DFT-r2SCAN run on Li₄Cl₃Br (C2/m, No. 12), under biaxial strain of -2.4% in the (010) plane finished: calculated bandgap = 6.74 eV